Formula  System  Theory  Remark  Result
gaseous IrBr(CO)  name: bromo(carbonyl)iridium  ωB97M-V//ωB97X-D3(BJ)  not checked against measurements  first vertical ionization energy 9.35 eV; AIE 9.04 eV; vertical EA 3.05 eV; adiabatic electron affinity Eea 3.19 eV; anion vertical detachment energy 3.33 eV
gaseous GeMe2Cl2  name: dichlorodimethylgermane  B2GP-PLYP-D3(BJ)//ωB97X-D3(BJ)  not checked against measurements  first vertical ionization energy 10.59 eV; AIE 10.06 eV; adiabatic electron affinity Eea 0.58 eV; anion vertical detachment energy 2.61 eV
gaseous SiFCl2I  name: dichlorofluoroiodosilane  r2SCAN-D4//ωB97X-D3(BJ)  this method's mean absolute error is over its lab check's limit  first vertical ionization energy 10.07 eV
gaseous PtOCl  name: chlorooxoplatinum  B2GP-PLYP-D3(BJ)//ωB97X-D3(BJ)  not checked against measurements; a ground state's spin is unsure  first vertical ionization energy 10.74 eV; AIE 10.43 eV; vertical EA 3.17 eV; adiabatic electron affinity Eea 3.76 eV
gaseous ZnMe(NMe2)  name: (dimethylamido)(methyl)zinc  B2GP-PLYP-D3(BJ)//ωB97X-D3(BJ)  not checked against measurements  first vertical ionization energy 7.54 eV
gaseous Te(OH)(OEt)  name: ethoxo(hydroxo)tellurium  PBE0-D3(BJ)//ωB97X-D3(BJ)  not checked against measurements  first vertical ionization energy 8.26 eV; AIE 7.93 eV; adiabatic electron affinity Eea 1.15 eV; anion vertical detachment energy 2.59 eV
gaseous AlMe2  name: dimethylaluminium  CCSD(T)//ωB97X-D3(BJ)  not checked against measurements  first vertical ionization energy 7.00 eV; vertical EA 0.71 eV; adiabatic electron affinity Eea 0.98 eV; anion vertical detachment energy 1.20 eV
gaseous SiHBr2  name: dibromosilyl radical  ωB97M-V//ωB97X-D3(BJ)  not checked against measurements  first vertical ionization energy 8.59 eV; vertical EA 1.73 eV; adiabatic electron affinity Eea 2.64 eV; anion vertical detachment energy 3.30 eV
gaseous ZnCl(hmds)  name: (bis(trimethylsilyl)amido)chlorozinc  B2GP-PLYP-D3(BJ)//ωB97X-D3(BJ)  not checked against measurements  first vertical ionization energy 8.82 eV; AIE 8.36 eV; adiabatic electron affinity Eea 0.69 eV; anion vertical detachment energy 2.11 eV
gaseous InMe3(PMe3)  name: trimethyl(trimethylphosphine)indium  B2GP-PLYP-D3(BJ)//ωB97X-D3(BJ)  not checked against measurements  first vertical ionization energy 8.10 eV; AIE 7.10 eV
gaseous SiMe(NC4H8)  name: methyl(pyrrolidino)silicon  ωB97M-V//ωB97X-D3(BJ)  not checked against measurements  first vertical ionization energy 7.89 eV; AIE 7.48 eV
gaseous Ir(acac)(cod)  name: (acetylacetonato)(1,5-cyclooctadiene)iridium  B2GP-PLYP-D3(BJ)//ωB97X-D3(BJ)  not checked against measurements  first vertical ionization energy 7.15 eV; AIE 7.02 eV; adiabatic electron affinity Eea 0.18 eV; anion vertical detachment energy 0.32 eV